Computed values

| Compound | Symmetry | Theory | Harmonic average of the effective mass of holes over crystal directions [m_e] |
|---|---|---|---|
| AlBN<sub>2</sub> | P3m1, No. 156 | GGA-PBEsol | 1.052 |